First-principles data

| compound | symmetry | case | method | elastic strain energy [meV/atom] | tension-positive uniaxial stress [GPa] |
|---|---|---|---|---|---|
| In4P2AsSb | Pmm2 | +1.5% uniaxial strain along [010] | DFT (PBE) | 1.209 | 0.943 |